Computed values

crystal; symmetry; method; r2SCAN square-wire resistivity ρ (w = 8 nm, T = 300 K) [micro-ohm cm]
trigonal H2NZr2; P-3m1; r²SCAN; 24.5
DyIr3B2; P6/mmm; r²SCAN; 36.2
tetragonal CaCu2Si2; I4/mmm; r²SCAN; 17.4
rhombohedral HLi2Pd; R-3m; r²SCAN; 11.3
cubic AgLiMgZn; F-43m; r²SCAN; 16.3
cubic NbTc; Pm-3m; r²SCAN; 18.8
cubic Cu3InPd4; Im-3m; r²SCAN; 36.1
shandite-type In2Ni3S2; -; r²SCAN; 39.8
tetragonal BaIn4; I4/mmm; r²SCAN; 54.9
tetragonal Ni3Zn5; P4/mmm; r²SCAN; 13.8
cubic Cd3La; Fm-3m; r²SCAN; 35.7
hexagonal LaSnZn; P-6m2; r²SCAN; 150.7